DFT results

According to PET-OMat-S (machine-learned potential), Ga2SbP2As [Imm2] has a bulk modulus K of 43 GPa. At the r2SCAN level, B2 rhodium aluminide [Pm$\bar{3}$m] shows a bulk modulus K of 216 GPa. According to PBEsol, hexagonal GeHScSr [P$\bar{6}$m2] has a bulk modulus K of 54 GPa. At the PET-OMat-S (machine-learned potential) level, Ti2AlCu [P4/mmm] shows a bulk modulus K of 115 GPa. According to PET-OMat-S (machine-learned potential), InAlPSb [R3m] has a bulk modulus K of 53 GPa. At the PET-OMat-S (machine-learned potential) level, Ca2HfPtO6 [C2/m] shows a bulk modulus K of 140 GPa. At the r2SCAN level, cubic MnZn [Pm$\bar{3}$m] (remark: not the ground state; doubtful) shows a bulk modulus K of 92 GPa. At the SevenNet-0 (machine-learned potential) level, tetragonal BiK$_{2}$S$_{6}$Ta [P4/mmm] shows a bulk modulus K of 40 GPa. According to r2SCAN, cubic PtSe [Fm$\bar{3}$m] has a bulk modulus K of 146 GPa. At the GFN1-xTB (tight binding) level, rocksalt aluminium arsenide [Fm$\bar{3}$m] shows a bulk modulus K of 90 GPa. As measured, AlAs (zincblende, F-43m) has a bulk modulus of 77 GPa. According to MACE-MPA-0 (machine-learned potential), InCu7O4 [C2/m] has a bulk modulus K of 66 GPa. According to PET-OMat-S+D3(BJ) (machine-learned potential), trigonal HfS$_{4}$Sn [P3m1] has a bulk modulus K of 37 GPa. According to PBE, γ-nickel has a bulk modulus K of 202 GPa. As measured, it has a bulk modulus of 177 GPa (298 K). At the PET-OMat-S+D3(BJ) (machine-learned potential) level, rhombohedral magnesium germanium nitride [R$\bar{3}$m] shows a bulk modulus K of 179 GPa. At the PET-MAD-S 1.6+D3(BJ) (machine-learned potential) level, orthorhombic ordered Ta$_{0.5}$Nb$_{0.5}$P [Imm2] shows a bulk modulus K of 173 GPa. According to PET-OMat-S (machine-learned potential), orthorhombic CoNbNiRu [Pmmm] has a bulk modulus K of 215 GPa. According to RPBE+D3, tetragonal bismuth(III) oxybromide [P4/nmm] has a bulk modulus K of 38 GPa. At the WC level, Li2HgPb [P63/mmc] shows a bulk modulus K of 36 GPa. According to MACE-MPA-0 (machine-learned potential), orthorhombic As$_{2}$In$_{3}$P [Pmm2] has a bulk modulus K of 58 GPa. At the r2SCAN level, VFeSb [F-43m] (on the lattice of NbFeSb) (remark: doubtful) shows a bulk modulus K of 60 GPa. According to PBE, Mg6SSe4Te [P3m1] has a bulk modulus K of 44 GPa. According to PET-OMat-S (machine-learned potential), tetragonal ordered NiGa$_{0.4}$Al$_{0.6}$ [P4/mmm] has a bulk modulus K of 154 GPa. According to PBEsol, rhombohedral ordered Zn$_{1.5}$Cd$_{0.5}$Sn$_{0.5}$Si$_{0.5}$O$_{4}$ [R3m] has a bulk modulus K of 165 GPa. According to PET-OMAD-S (machine-learned potential), Hg2SSe [P3m1] has a bulk modulus K of 53 GPa.